r2SCAN meta-GGA predicts that an O atom (bonded to 2 Ga and 1 Zn; 3.09 Å from the defect) at an O vacancy holding one H (charge +1; as H on metal; the missing O was bonded to 1 In, 1 Ga and 1 Zn; nearest metals Ga at 1.8 Å, Zn at 1.9 Å, In at 2.2 Å, Zn at 3.2 Å and Ga at 3.2 Å) in amorphous InGaZnO4 cooled from the melt at 270 K/ps (remark: not checked against measurements; a learned potential made the glass; without the cell's charged background, about 0.2 eV higher per unit of positive charge; with the core hole its sign may differ) has an O 1s binding energy shift without final-state effects, relative to the O average in the defect-free film of 0.49 eV and a ΔEB(O 1s, initial state) with respect to the same site in the defect-free cell of 0.09 eV.